Crystal; Functional; Remark; Result
β-In0.25Ga1.75O3/β-Al0.5In0.25Ga1.25O3 on β-Al0.25In0.25Ga1.5O3(−201); a dielectric-dependent hybrid + SOC; this method failed a lab check: barrier for holes; barrier height for holes going from the first layer to the second layer -0.0505 eV
GaAs–CdS heterointerface, pseudomorphic on In0.1875Ga0.8125As(110); HSE06 + SOC; -; "barrier height for holes going from the first layer to the second layer 1.38 eV; theoretical energy gap of the first layer 1.04 eV; theoretical energy gap of the second layer 2.07 eV"
BaTixGe1−xO3 (x = 0.5)–KNbO3 heterointerface, pseudomorphic on BaTi0.5Ge0.5O3(001); a dielectric-dependent hybrid + SOC; -; "barrier height for holes going from the first layer to the second layer 0.114 eV; theoretical energy gap of the first layer 4.28 eV; theoretical energy gap of the second layer 2.93 eV"
LaScO3–CaSnO3 heterointerface, pseudomorphic on KTaO3(001); a dielectric-dependent hybrid + SOC; -; "barrier height for holes going from the first layer to the second layer 0.825 eV; theoretical energy gap of the first layer 6.20 eV; theoretical energy gap of the second layer 4.83 eV"